Y2Rh3GaGe4 in P-4m2
functional: r2SCAN meta-GGA
volume per atom: 17.8 Å^3/atom